Relaxed structures from a DFT study of the reaction InMe3 → InMe2* + Me* (dissociative adsorption) on bare Cu2O(111)

They can include metastable forms, forms that only their symmetry keeps from distorting, and reference structures, such as a clean host or a free molecule. Many lattices were held, and may come from another functional. Learned potentials proposed many of the starting structures, and made any amorphous part.

A slab (64 Cu and 32 O atoms), relaxed in r2SCAN+rVV10 with the first 48 atoms held:
96
Lattice="11.9648 0 0 -5.9824 10.3618 0 0 0 27.5" pbc="T T F"
O 3.5 1.739 6
O 9.482 1.739 6
O 0.509 6.92 6
O 6.491 6.92 6
Cu -1.04 2.603 6.627
Cu 4.942 2.603 6.627
Cu -4.031 7.784 6.627
Cu 1.951 7.784 6.627
Cu 3.378 0.077 6.687
Cu 9.361 0.077 6.687
Cu 2.124 2.662 6.716
Cu 8.107 2.662 6.716
Cu 0.387 5.258 6.687
Cu 6.369 5.258 6.687
Cu -0.867 7.843 6.716
Cu 5.116 7.843 6.716
O 0.505 3.472 7.111
O 6.487 3.472 7.111
O -2.486 8.653 7.111
O 3.496 8.653 7.111
Cu -2.011 4.684 7.224
Cu 3.971 4.684 7.224
Cu -5.002 9.865 7.224
Cu 0.98 9.865 7.224
O -0.15 0.395 8.472
O 5.833 0.395 8.472
O -3.141 5.576 8.472
O 2.841 5.576 8.472
Cu 0.05 3.676 8.914
Cu 6.032 3.676 8.914
Cu -2.941 8.857 8.914
Cu 3.041 8.857 8.914
Cu 1.334 1.229 9.211
Cu 4.325 1.218 9.158
Cu 7.316 1.229 9.211
Cu 10.307 1.218 9.158
Cu -1.658 6.41 9.211
Cu 1.334 6.399 9.158
Cu 4.325 6.41 9.211
Cu 7.316 6.399 9.158
Cu 2.772 3.872 9.252
Cu 8.754 3.872 9.252
Cu -0.219 9.053 9.252
Cu 5.763 9.053 9.252
O 2.842 2.11 9.836
O 8.824 2.11 9.836
O -0.149 7.291 9.836
O 5.833 7.291 9.836
O -0.264 3.755 10.738
O 5.722 3.757 10.738
O -3.225 8.939 10.741
O 2.758 8.939 10.74
Cu 1.254 4.697 11.274
Cu 7.243 4.69 11.281
Cu -4.725 9.892 11.288
Cu 1.262 9.896 11.29
Cu -0.243 2.028 11.429
Cu 5.739 2.031 11.428
Cu -1.746 4.633 11.405
Cu 4.24 4.638 11.401
Cu -3.208 7.211 11.431
Cu 2.777 7.21 11.425
Cu -1.722 9.808 11.393
Cu 4.259 9.808 11.395
Cu 2.726 1.815 11.664
Cu 8.707 1.821 11.664
Cu -0.14 7.005 11.668
Cu 5.84 7.007 11.668
O 5.734 0.309 12.104
O 11.715 0.307 12.109
O 2.757 5.487 12.101
O 8.74 5.488 12.106
Cu 2.441 4.084 13.351
Cu 8.415 4.109 13.381
Cu 0.087 9.278 13.363
Cu 6.08 9.28 13.371
O 2.625 1.301 13.463
O 8.598 1.321 13.466
O -0.086 6.487 13.467
O 5.887 6.495 13.469
Cu 1.103 2.209 13.944
Cu 4.114 2.302 13.892
Cu 10.097 2.311 13.89
Cu -0.115 4.685 13.874
Cu 5.854 4.693 13.879
Cu 1.432 7.404 13.946
Cu 7.414 7.396 13.95
Cu -1.58 7.481 13.888
Cu 4.395 7.494 13.884
Cu -3.327 9.862 13.876
Cu 2.647 9.88 13.871
Cu 7.077 2.227 13.951
O -0.366 3.039 14.564
O 5.605 3.048 14.572
O -3.076 8.217 14.568
O 2.901 8.235 14.562

A slab (3 C, 64 Cu, 9 H, 1 In and 32 O atoms), relaxed in r2SCAN+rVV10 with the first 48 atoms held:
109
Lattice="11.9648 0 0 -5.9824 10.3618 0 0 0 27.5" pbc="T T F"
O 3.5 1.739 6
O 9.482 1.739 6
O 0.509 6.92 6
O 6.491 6.92 6
Cu -1.04 2.603 6.627
Cu 4.942 2.603 6.627
Cu -4.031 7.784 6.627
Cu 1.951 7.784 6.627
Cu 3.378 0.077 6.687
Cu 9.361 0.077 6.687
Cu 2.124 2.662 6.716
Cu 8.107 2.662 6.716
Cu 0.387 5.258 6.687
Cu 6.369 5.258 6.687
Cu -0.867 7.843 6.716
Cu 5.116 7.843 6.716
O 0.505 3.472 7.111
O 6.487 3.472 7.111
O -2.486 8.653 7.111
O 3.496 8.653 7.111
Cu -2.011 4.684 7.224
Cu 3.971 4.684 7.224
Cu -5.002 9.865 7.224
Cu 0.98 9.865 7.224
O -0.15 0.395 8.472
O 5.833 0.395 8.472
O -3.141 5.576 8.472
O 2.842 5.576 8.472
Cu 0.05 3.676 8.914
Cu 6.032 3.676 8.914
Cu -2.941 8.857 8.914
Cu 3.041 8.857 8.914
Cu 1.334 1.229 9.211
Cu 4.325 1.218 9.158
Cu 7.316 1.229 9.211
Cu 10.308 1.218 9.158
Cu -1.658 6.41 9.211
Cu 1.334 6.399 9.158
Cu 4.325 6.41 9.211
Cu 7.316 6.399 9.158
Cu 2.772 3.872 9.252
Cu 8.754 3.872 9.252
Cu -0.219 9.053 9.252
Cu 5.763 9.053 9.252
O 2.842 2.11 9.836
O 8.824 2.11 9.836
O -0.149 7.291 9.836
O 5.833 7.291 9.836
O 5.749 3.713 10.745
O -0.273 3.844 10.734
O -3.246 8.971 10.741
O 2.749 8.986 10.741
Cu 4.259 4.668 11.284
Cu 7.251 4.676 11.276
Cu -4.733 9.889 11.349
Cu 4.241 9.91 11.334
Cu -0.238 2.124 11.422
Cu -1.754 4.707 11.448
Cu 1.246 4.695 11.397
Cu -3.239 7.254 11.437
Cu 5.754 1.995 11.452
Cu 2.775 7.27 11.451
Cu -1.731 9.76 11.483
Cu 1.258 9.801 11.483
Cu 5.734 6.935 11.643
Cu 2.743 1.912 11.675
Cu 8.741 1.904 11.669
Cu -0.129 7.181 11.667
O 11.728 0.389 12.044
O 2.784 5.522 12.044
O 8.694 5.542 12.12
O 5.74 0.282 12.163
Cu 3.063 4.263 13.424
O 5.686 6.404 13.432
Cu 5.692 9.432 13.407
O 2.586 1.541 13.499
O 8.747 1.608 13.506
Cu 8.241 4.343 13.516
O -0.128 7.091 13.501
Cu -1.791 7.959 13.572
Cu -0.18 5.265 13.732
Cu 1.151 2.665 13.797
Cu 10.195 2.719 13.801
Cu 1.494 7.901 13.833
Cu -3.566 10.078 13.773
Cu 7.107 7.468 13.905
Cu 3.015 10.182 13.898
Cu 5.68 4.643 14.007
Cu 4.338 7.536 13.965
Cu -0.446 10.256 13.986
Cu 4.175 2.283 14.09
Cu 7.153 2.322 14.094
O -0.292 3.584 14.367
O -3.389 8.379 14.489
O 3.007 8.529 14.61
O 5.655 3.027 14.815
C -0.714 9.882 15.835
H -0.636 8.794 16.002
H -1.212 6.327 16.142
H -1.701 10.283 16.128
H -2.806 5.602 16.428
H 0.014 10.352 16.507
In -3.021 8.272 16.624
H 1.9 0.374 16.804
C -2.096 6.354 16.784
H -5.298 9.541 17.307
C -4.251 9.836 17.399
H -1.811 6.12 17.81
H -4.024 10.042 18.445

A slab (3 C, 64 Cu, 9 H, 1 In and 32 O atoms), relaxed in r2SCAN+rVV10 with the first 48 atoms held:
109
Lattice="11.9648 0 0 -5.9824 10.3618 0 0 0 27.5" pbc="T T F"
O 3.5 1.739 6
O 9.482 1.739 6
O 0.509 6.92 6
O 6.491 6.92 6
Cu -1.04 2.603 6.627
Cu 4.942 2.603 6.627
Cu -4.031 7.784 6.627
Cu 1.951 7.784 6.627
Cu 3.378 0.077 6.687
Cu 9.361 0.077 6.687
Cu 2.124 2.662 6.716
Cu 8.107 2.662 6.716
Cu 0.387 5.258 6.687
Cu 6.369 5.258 6.687
Cu -0.867 7.843 6.716
Cu 5.116 7.843 6.716
O 0.505 3.472 7.111
O 6.487 3.472 7.111
O -2.486 8.653 7.111
O 3.496 8.653 7.111
Cu -2.011 4.684 7.224
Cu 3.971 4.684 7.224
Cu -5.002 9.865 7.224
Cu 0.98 9.865 7.224
O -0.15 0.395 8.472
O 5.833 0.395 8.472
O -3.141 5.576 8.472
O 2.841 5.576 8.472
Cu 0.05 3.676 8.914
Cu 6.032 3.676 8.914
Cu -2.941 8.857 8.914
Cu 3.041 8.857 8.914
Cu 1.334 1.229 9.211
Cu 4.325 1.218 9.158
Cu 7.316 1.229 9.211
Cu 10.307 1.218 9.158
Cu -1.658 6.41 9.211
Cu 1.334 6.399 9.158
Cu 4.325 6.41 9.211
Cu 7.316 6.399 9.158
Cu 2.772 3.872 9.252
Cu 8.754 3.872 9.252
Cu -0.219 9.053 9.252
Cu 5.763 9.053 9.252
O 2.842 2.11 9.836
O 8.824 2.11 9.836
O -0.149 7.291 9.836
O 5.833 7.291 9.836
O 5.76 3.854 10.738
O 2.779 8.975 10.747
O -3.293 9.076 10.727
O -0.264 3.668 10.757
Cu 1.251 4.623 11.28
Cu -1.712 4.665 11.341
Cu 7.258 4.778 11.328
Cu 1.263 9.904 11.284
Cu 5.753 2.137 11.431
Cu 2.792 7.24 11.409
Cu -3.236 7.356 11.418
Cu -1.783 9.934 11.371
Cu -0.276 1.972 11.545
Cu 4.256 4.667 11.459
Cu 4.275 9.761 11.535
Cu -4.776 9.88 11.505
Cu 8.745 1.806 11.658
Cu 2.743 2.163 11.662
Cu -0.345 7.049 11.659
Cu 5.762 7.162 11.662
O 5.731 0.39 12.008
O -3.172 5.61 11.998
O 2.718 5.508 12.051
O 11.693 0.277 12.334
Cu 8.686 4.367 13.419
Cu 0 9.511 13.406
O 8.617 1.355 13.464
O 2.668 2.226 13.501
O -0.579 6.711 13.486
O 5.797 7.046 13.497
Cu 2.769 0.39 13.649
Cu -4.658 8.103 13.637
Cu 1.847 5.066 13.676
Cu 4.33 2.983 13.774
Cu 5.969 5.228 13.789
Cu 4.099 7.719 13.817
Cu -1.872 7.96 13.834
Cu 7.236 2.506 13.868
Cu 2.456 9.906 13.861
Cu 10.034 2.425 14.003
Cu 1.006 2.813 14.028
Cu -0.594 4.954 14.043
Cu 1.022 7.457 14.018
Cu 11.585 0.001 14.205
O -3.231 9.052 14.343
O 5.906 3.551 14.449
O 2.533 8.237 14.571
O -0.563 3.308 14.775
H 9.972 0.406 15.784
C 4.981 10.352 16.036
In -4.511 9.563 16.174
H 6.15 7.18 16.345
H 3.435 1.073 16.507
H 1.853 1.885 16.47
H 4.772 9.394 16.523
H 7.883 6.917 16.641
H 11.378 0.7 16.763
C 2.401 1.023 16.857
C 7.032 7.565 16.862
H 2.394 1.062 17.949
H 6.85 7.556 17.939

A slab (3 C, 64 Cu, 9 H, 1 In and 32 O atoms), relaxed in r2SCAN+rVV10 with the first 48 atoms held:
109
Lattice="11.9648 0 0 -5.9824 10.3618 0 0 0 27.5" pbc="T T F"
O 3.5 1.739 6
O 9.482 1.739 6
O 0.509 6.92 6
O 6.491 6.92 6
Cu -1.04 2.603 6.627
Cu 4.942 2.603 6.627
Cu -4.031 7.784 6.627
Cu 1.951 7.784 6.627
Cu 3.378 0.077 6.687
Cu 9.361 0.077 6.687
Cu 2.124 2.662 6.716
Cu 8.107 2.662 6.716
Cu 0.387 5.258 6.687
Cu 6.369 5.258 6.687
Cu -0.867 7.843 6.716
Cu 5.116 7.843 6.716
O 0.505 3.472 7.111
O 6.487 3.472 7.111
O -2.486 8.653 7.111
O 3.496 8.653 7.111
Cu -2.011 4.684 7.224
Cu 3.971 4.684 7.224
Cu -5.002 9.865 7.224
Cu 0.98 9.865 7.224
O -0.15 0.395 8.472
O 5.833 0.395 8.472
O -3.141 5.576 8.472
O 2.841 5.576 8.472
Cu 0.05 3.676 8.914
Cu 6.032 3.676 8.914
Cu -2.941 8.857 8.914
Cu 3.041 8.857 8.914
Cu 1.334 1.229 9.211
Cu 4.325 1.218 9.158
Cu 7.316 1.229 9.211
Cu 10.307 1.218 9.158
Cu -1.658 6.41 9.211
Cu 1.334 6.399 9.158
Cu 4.325 6.41 9.211
Cu 7.316 6.399 9.158
Cu 2.772 3.872 9.252
Cu 8.754 3.872 9.252
Cu -0.219 9.053 9.252
Cu 5.763 9.053 9.252
O 2.842 2.11 9.836
O 8.824 2.11 9.836
O -0.149 7.291 9.836
O 5.833 7.291 9.836
O -0.278 3.791 10.738
O 5.8 3.895 10.744
O 2.727 9.033 10.733
O -3.214 8.854 10.762
Cu 1.253 4.71 11.268
Cu -4.714 9.811 11.297
Cu -1.745 9.835 11.334
Cu 1.247 9.967 11.341
Cu -0.259 2.059 11.406
Cu 5.774 2.17 11.424
Cu 4.303 4.763 11.394
Cu 2.76 7.319 11.43
Cu 4.25 9.831 11.445
Cu -1.758 4.595 11.526
Cu 7.299 4.691 11.509
Cu -3.173 7.158 11.55
Cu 2.924 1.876 11.667
Cu 8.781 1.971 11.663
Cu -0.186 6.994 11.661
Cu 5.831 7.341 11.665
O 5.69 0.426 12.006
O 2.76 5.57 12.005
O 11.758 0.327 12.052
O 8.775 5.462 12.334
Cu 2.504 4.337 13.405
Cu -0.188 9.532 13.417
O 3.088 1.541 13.5
O 8.68 1.84 13.495
O -0.127 6.534 13.468
O 5.828 7.41 13.506
Cu 7.182 2.91 13.629
Cu 5.733 5.573 13.652
Cu -5.327 10.254 13.687
Cu 8.505 0.023 13.797
Cu 10.371 2.524 13.825
Cu 4.387 2.787 13.845
Cu 4.165 8.157 13.78
Cu 0.049 4.724 13.863
Cu 1.258 7.676 13.884
Cu 1.483 2.283 14.021
Cu -1.544 7.603 14.004
Cu -4.477 8.002 14.034
Cu -2.887 10.145 14.054
Cu 8.881 5.181 14.205
O 5.76 3.869 14.338
O 2.591 8.714 14.471
O -0.03 3.056 14.572
O -2.906 8.495 14.777
H -1.478 5.589 15.792
C -2.476 5.189 16.041
In 7.026 4.37 16.175
H 8.359 2.007 16.38
H 5.041 6.217 16.515
H 6.611 7.052 16.456
H 6.621 1.717 16.61
H -2.277 4.24 16.551
H -2.895 5.917 16.746
C 7.454 2.376 16.866
C 6.079 6.184 16.855
H 7.597 2.364 17.949
H 6.095 6.231 17.946

A slab (3 C, 64 Cu, 9 H, 1 In and 32 O atoms), relaxed in r2SCAN+rVV10 with the first 48 atoms held:
109
Lattice="11.9648 0 0 -5.9824 10.3618 0 0 0 27.5" pbc="T T F"
O 3.5 1.739 6
O 9.482 1.739 6
O 0.509 6.92 6
O 6.491 6.92 6
Cu -1.04 2.603 6.627
Cu 4.942 2.603 6.627
Cu -4.031 7.784 6.627
Cu 1.951 7.784 6.627
Cu 3.378 0.077 6.687
Cu 9.361 0.077 6.687
Cu 2.124 2.662 6.716
Cu 8.107 2.662 6.716
Cu 0.387 5.258 6.687
Cu 6.369 5.258 6.687
Cu -0.867 7.843 6.716
Cu 5.116 7.843 6.716
O 0.505 3.472 7.111
O 6.487 3.472 7.111
O -2.486 8.653 7.111
O 3.496 8.653 7.111
Cu -2.011 4.684 7.224
Cu 3.971 4.684 7.224
Cu -5.002 9.865 7.224
Cu 0.98 9.865 7.224
O -0.15 0.395 8.472
O 5.833 0.395 8.472
O -3.141 5.576 8.472
O 2.842 5.576 8.472
Cu 0.05 3.676 8.914
Cu 6.032 3.676 8.914
Cu -2.941 8.857 8.914
Cu 3.041 8.857 8.914
Cu 1.334 1.229 9.211
Cu 4.325 1.218 9.158
Cu 7.316 1.229 9.211
Cu 10.308 1.218 9.158
Cu -1.658 6.41 9.211
Cu 1.334 6.399 9.158
Cu 4.325 6.41 9.211
Cu 7.316 6.399 9.158
Cu 2.772 3.872 9.252
Cu 8.754 3.872 9.252
Cu -0.219 9.053 9.252
Cu 5.763 9.053 9.252
O 2.842 2.11 9.836
O 8.824 2.11 9.836
O -0.149 7.291 9.836
O 5.833 7.291 9.836
O -0.276 3.896 10.736
O 2.732 8.944 10.746
O -3.288 9.103 10.727
O 5.796 3.696 10.754
Cu 1.315 4.685 11.299
Cu 7.243 4.712 11.321
Cu 4.228 9.912 11.282
Cu -1.766 4.783 11.391
Cu 2.808 7.213 11.405
Cu -3.289 7.381 11.414
Cu -4.77 9.994 11.396
Cu 5.78 1.988 11.481
Cu -0.298 2.191 11.455
Cu 4.319 4.55 11.463
Cu 1.247 9.773 11.477
Cu -1.761 9.868 11.475
Cu 8.763 1.851 11.663
Cu 2.686 2.165 11.662
Cu 5.744 7.042 11.66
Cu -0.338 7.247 11.663
O 8.695 5.65 12.044
O 11.659 0.455 12.068
O 2.847 5.481 12.051
O 5.758 0.272 12.194
O 8.785 1.502 13.492
O 2.503 2.256 13.496
Cu 8.452 4.492 13.527
O 5.716 6.758 13.497
O -0.571 7.227 13.499
Cu 5.278 9.685 13.533
Cu 1.795 5.46 13.624
Cu -2.136 8.212 13.623
Cu 2.401 0.423 13.711
Cu 4.241 2.821 13.797
Cu 10.095 2.724 13.935
Cu 0.937 3.135 13.915
Cu 5.924 4.966 13.898
Cu 1.13 7.828 13.911
Cu 7.032 7.984 13.865
Cu 2.806 10.076 13.944
Cu 5.538 0.162 14.044
Cu 7.272 2.437 13.981
Cu -0.593 5.444 13.975
Cu 4.162 7.62 13.999
O -3.579 9.079 14.394
O 5.813 3.296 14.566
O -0.591 3.773 14.64
O 2.676 8.41 14.633
H 4.371 0.595 15.453
H -0.705 9.263 15.472
C -1.072 10.161 16.006
H -1.912 6.692 16.297
H -3.662 6.484 16.524
In -3.055 9.152 16.629
H 5.623 0.194 16.726
H 1.608 1.171 16.651
C -2.777 7.019 16.883
H -5.539 10.231 16.972
C 1.442 0.246 17.21
H -2.608 6.74 17.925
H 1.479 0.477 18.277

A slab (64 Cu and 32 O atoms), relaxed in r2SCAN+rVV10 with the first 48 atoms held:
96
Lattice="11.9648 0 0 -5.9824 10.3618 0 0 0 27.5" pbc="T T F"
O 3.5 1.739 6
O 9.482 1.739 6
O 0.509 6.92 6
O 6.491 6.92 6
Cu -1.04 2.603 6.627
Cu 4.942 2.603 6.627
Cu -4.031 7.784 6.627
Cu 1.951 7.784 6.627
Cu 3.378 0.077 6.687
Cu 9.361 0.077 6.687
Cu 2.124 2.662 6.716
Cu 8.107 2.662 6.716
Cu 0.387 5.258 6.687
Cu 6.369 5.258 6.687
Cu -0.867 7.843 6.716
Cu 5.116 7.843 6.716
O 0.505 3.472 7.111
O 6.487 3.472 7.111
O -2.486 8.653 7.111
O 3.496 8.653 7.111
Cu -2.011 4.684 7.224
Cu 3.971 4.684 7.224
Cu -5.002 9.865 7.224
Cu 0.98 9.865 7.224
O -0.15 0.395 8.472
O 5.833 0.395 8.472
O -3.141 5.576 8.472
O 2.841 5.576 8.472
Cu 0.05 3.676 8.914
Cu 6.032 3.676 8.914
Cu -2.941 8.857 8.914
Cu 3.041 8.857 8.914
Cu 1.334 1.229 9.211
Cu 4.325 1.218 9.158
Cu 7.316 1.229 9.211
Cu 10.307 1.218 9.158
Cu -1.658 6.41 9.211
Cu 1.334 6.399 9.158
Cu 4.325 6.41 9.211
Cu 7.316 6.399 9.158
Cu 2.772 3.872 9.252
Cu 8.754 3.872 9.252
Cu -0.219 9.053 9.252
Cu 5.763 9.053 9.252
O 2.842 2.11 9.836
O 8.824 2.11 9.836
O -0.149 7.291 9.836
O 5.833 7.291 9.836
O 5.718 3.747 10.738
O -0.255 3.777 10.739
O -3.23 8.935 10.741
O 2.752 8.953 10.74
Cu 1.268 4.71 11.275
Cu 7.235 4.688 11.28
Cu -4.72 9.893 11.303
Cu 1.246 9.894 11.288
Cu -0.25 2.05 11.426
Cu 5.742 2.021 11.433
Cu -1.745 4.647 11.399
Cu 4.242 4.639 11.405
Cu -3.205 7.207 11.43
Cu 2.777 7.228 11.431
Cu -1.732 9.802 11.405
Cu 4.259 9.821 11.38
Cu 2.718 1.831 11.663
Cu 8.707 1.81 11.665
Cu -0.152 7.013 11.67
Cu 5.838 6.998 11.665
O 5.723 0.301 12.119
O 11.714 0.324 12.093
O 2.767 5.505 12.102
O 8.733 5.485 12.103
Cu 8.438 4.08 13.356
Cu 2.403 4.152 13.395
Cu 0.125 9.293 13.39
Cu 6.026 9.305 13.376
O 8.615 1.281 13.463
O 2.604 1.375 13.473
O -0.116 6.516 13.476
O 5.893 6.497 13.467
Cu 7.1 2.204 13.944
Cu 10.091 2.296 13.906
Cu 4.117 2.353 13.882
Cu -0.151 4.718 13.894
Cu 5.878 4.695 13.874
Cu 7.4 7.436 13.938
Cu -1.606 7.531 13.876
Cu 4.397 7.48 13.907
Cu 2.67 9.848 13.896
Cu -3.364 9.93 13.864
Cu 1.077 2.263 13.965
Cu 1.422 7.391 13.971
O -3.101 8.282 14.547
O 5.637 3.046 14.56
O -0.401 3.073 14.59
O 2.9 8.202 14.595

A slab (64 Cu and 32 O atoms), relaxed in r2SCAN+rVV10 with the first 48 atoms held:
96
Lattice="11.9648 0 0 -5.9824 10.3618 0 0 0 27.5" pbc="T T F"
O 3.5 1.739 6
O 9.482 1.739 6
O 0.509 6.92 6
O 6.491 6.92 6
Cu -1.04 2.603 6.627
Cu 4.942 2.603 6.627
Cu -4.031 7.784 6.627
Cu 1.951 7.784 6.627
Cu 3.378 0.077 6.687
Cu 9.361 0.077 6.687
Cu 2.124 2.662 6.716
Cu 8.107 2.662 6.716
Cu 0.387 5.258 6.687
Cu 6.369 5.258 6.687
Cu -0.867 7.843 6.716
Cu 5.116 7.843 6.716
O 0.505 3.472 7.111
O 6.487 3.472 7.111
O -2.486 8.653 7.111
O 3.496 8.653 7.111
Cu -2.011 4.684 7.224
Cu 3.971 4.684 7.224
Cu -5.002 9.865 7.224
Cu 0.98 9.865 7.224
O -0.15 0.395 8.472
O 5.833 0.395 8.472
O -3.141 5.576 8.472
O 2.841 5.576 8.472
Cu 0.05 3.676 8.914
Cu 6.032 3.676 8.914
Cu -2.941 8.857 8.914
Cu 3.041 8.857 8.914
Cu 1.334 1.229 9.211
Cu 4.325 1.218 9.158
Cu 7.316 1.229 9.211
Cu 10.307 1.218 9.158
Cu -1.658 6.41 9.211
Cu 1.334 6.399 9.158
Cu 4.325 6.41 9.211
Cu 7.316 6.399 9.158
Cu 2.772 3.872 9.252
Cu 8.754 3.872 9.252
Cu -0.219 9.053 9.252
Cu 5.763 9.053 9.252
O 2.842 2.11 9.836
O 8.824 2.11 9.836
O -0.149 7.291 9.836
O 5.833 7.291 9.836
O 5.694 3.72 10.738
O -0.166 3.941 10.742
O -3.282 8.893 10.739
O 2.83 9.117 10.742
Cu -1.763 4.686 11.325
Cu 4.264 4.76 11.302
Cu -4.71 9.937 11.306
Cu 1.227 9.857 11.314
Cu 5.676 1.988 11.404
Cu 1.328 4.83 11.396
Cu -3.296 7.162 11.408
Cu -1.78 9.712 11.448
Cu 4.323 10.012 11.389
Cu -0.116 2.233 11.458
Cu 7.193 4.54 11.453
Cu 2.877 7.412 11.462
Cu 2.806 1.858 11.666
Cu 8.984 2.189 11.672
Cu 5.795 7.038 11.666
Cu 0.008 7.369 11.672
O 5.673 0.259 12.076
O -0.165 0.504 12.08
O 8.667 5.44 12.092
O 2.826 5.682 12.082
O 2.762 1.548 13.504
O 9.189 2.33 13.516
Cu 3.189 4.504 13.521
O 5.755 6.736 13.505
O 0.221 7.497 13.515
Cu 6.189 9.699 13.531
Cu 6.829 0.45 13.569
Cu -2.15 5.637 13.59
Cu 9.209 0.528 13.939
Cu 4.326 2.434 13.943
Cu 1.483 2.823 13.886
Cu 7.437 2.795 13.88
Cu -1.247 3.295 13.893
Cu 5.666 4.926 13.872
Cu 0.237 5.696 13.945
Cu 7.325 7.617 13.94
Cu -1.524 7.972 13.884
Cu 4.477 8.015 13.879
Cu 1.746 8.475 13.883
Cu -3.295 10.1 13.874
O 5.818 3.248 14.53
O 0.287 3.999 14.543
O -3.143 8.421 14.532
O 3.277 9.19 14.53

A slab (3 C, 64 Cu, 9 H, 1 In and 32 O atoms), relaxed in r2SCAN+rVV10 with the first 48 atoms held:
109
Lattice="11.9648 0 0 -5.9824 10.3618 0 0 0 27.5" pbc="T T F"
O 3.5 1.739 6
O 9.482 1.739 6
O 0.509 6.92 6
O 6.491 6.92 6
Cu -1.04 2.603 6.627
Cu 4.942 2.603 6.627
Cu -4.031 7.784 6.627
Cu 1.951 7.784 6.627
Cu 3.378 0.077 6.687
Cu 9.361 0.077 6.687
Cu 2.124 2.662 6.716
Cu 8.107 2.662 6.716
Cu 0.387 5.258 6.687
Cu 6.369 5.258 6.687
Cu -0.867 7.843 6.716
Cu 5.116 7.843 6.716
O 0.505 3.472 7.111
O 6.487 3.472 7.111
O -2.486 8.653 7.111
O 3.496 8.653 7.111
Cu -2.011 4.684 7.224
Cu 3.971 4.684 7.224
Cu -5.002 9.865 7.224
Cu 0.98 9.865 7.224
O -0.15 0.395 8.472
O 5.833 0.395 8.472
O -3.141 5.576 8.472
O 2.841 5.576 8.472
Cu 0.05 3.676 8.914
Cu 6.032 3.676 8.914
Cu -2.941 8.857 8.914
Cu 3.041 8.857 8.914
Cu 1.334 1.229 9.211
Cu 4.325 1.218 9.158
Cu 7.316 1.229 9.211
Cu 10.307 1.218 9.158
Cu -1.658 6.41 9.211
Cu 1.334 6.399 9.158
Cu 4.325 6.41 9.211
Cu 7.316 6.399 9.158
Cu 2.772 3.872 9.252
Cu 8.754 3.872 9.252
Cu -0.219 9.053 9.252
Cu 5.763 9.053 9.252
O 2.842 2.11 9.836
O 8.824 2.11 9.836
O -0.149 7.291 9.836
O 5.833 7.291 9.836
O 5.74 3.761 10.748
O -0.239 3.951 10.717
O -3.257 8.851 10.75
O 2.741 9.062 10.737
Cu -0.125 2.18 11.252
Cu 4.259 4.719 11.327
Cu -4.694 9.868 11.331
Cu 4.246 9.96 11.333
Cu 5.737 2.035 11.432
Cu 1.271 4.788 11.398
Cu -1.777 9.741 11.439
Cu 7.225 4.57 11.517
Cu -1.764 4.711 11.465
Cu -3.241 7.142 11.502
Cu 2.75 7.361 11.476
Cu 1.235 9.864 11.47
Cu 5.719 7.01 11.646
Cu 2.704 1.925 11.677
Cu 8.685 2.045 11.673
Cu -0.158 7.222 11.673
O -0.198 0.47 11.92
O 5.669 0.309 12.081
O 2.784 5.612 12.057
O 8.688 5.433 12.273
Cu -1.422 2.851 13.146
O 2.499 1.645 13.51
O 8.771 1.983 13.53
Cu 2.955 4.39 13.478
O 5.596 6.682 13.462
O -0.135 7.15 13.51
Cu 5.774 9.709 13.464
Cu -1.792 7.971 13.75
Cu 8.919 0.152 13.804
Cu -0.177 5.342 13.846
Cu 1.422 8.12 13.788
Cu 5.604 0.05 13.946
Cu 7.05 2.626 13.865
Cu 5.463 4.912 13.949
Cu 7.079 7.684 13.884
Cu 4.26 7.863 13.898
Cu -3.575 10.19 13.853
Cu 1.093 2.746 13.965
Cu 4.087 2.412 14.079
Cu -3.104 5.55 14.147
O -3.394 8.499 14.454
O 2.915 8.861 14.505
O -0.385 3.66 14.573
O 5.558 3.268 14.674
In 9.441 3.444 15.41
C -0.42 10.19 15.824
H -3.179 6.785 15.919
C -3.026 5.712 16.115
H 0.452 9.613 16.161
H -1.323 9.671 16.17
H 5.595 0.809 16.319
H 8.1 5.364 16.725
H -2.095 5.647 16.692
H 10.304 1.333 16.812
H 8.522 1.394 16.884
C 9.439 1.979 16.963
H 9.497 2.464 17.937
